Simulation summary

| crystal | symmetry | case | theory | energy of formation [eV per atom] |
|---|---|---|---|---|
| Pb$_4$O$_2$SBr$_2$ | C2/m | - | hybrid DFT (HSE06) | -1.00 |
| BaCrP$_2$O$_7$ | P$\bar{1}$ | - | hybrid DFT (HSE06) | -2.68 |
| Co$_2$Ga$_3$ | P$\bar{3}$m1 | - | DFT-LDA | -0.36 |
| Zr$_3$S$_2$Se$_4$ | C2/m | nanosheet, 1 monolayer | rVV10 | -1.34 |